Q: What does r²SCAN give for ZrNi2Pt (P4/mmm)?
A: The bulk modulus K is 203 GPa.